Simulation summary

α-cristobalite SiO2(101) with 4.9 OCH3 per nm², one impact of a neutral 50 eV Ar atom, incident along the normal, on a line that passes 2.00 Å from H 1.9 Å above the top and 1.51 Å from H 0.6 Å above the top, slab at 0 K, depths below the host's highest atom, negative above it / r2SCAN molecular dynamics (remark: one trajectory, not a mean) / E$_{kin}$,proj(t = 0.8 fs) 50.01 eV / E$_{kin}$,proj(t = 5 fs) 49.96 eV / E$_{kin}$,proj(t = 9.2 fs) 49.70 eV / E$_{kin}$,proj(t = 13.4 fs) 49.02 eV / E$_{kin}$,proj(t = 17.6 fs) 47.80 eV / E$_{kin}$,proj(t = 21.9 fs) 46.28 eV